First-principles data

Formula, Symmetry, System, Functional, Result
hexagonal TbCuSi, P6_3/mmc, "neutral Si antisite on the Cu site, 24-atom cell", DFT (r2SCAN), density of states within about 0.4 eV of the Fermi level 0.563 states/eV per atom; spin polarisation near the Fermi level -18.10 %; net spin moment of the cell 49.26 μB; largest spin moment on one atom 5.898 μB
Eu2Zn3In, Cm, -, DFT (PBEsol), density 7.637 g/cm³; mean distance to the nearest neighbour 2.803 Å; lattice constant a 10.63 Å; lattice constant b 4.623 Å; lattice constant c 7.482 Å; β of the conventional cell 133.4 °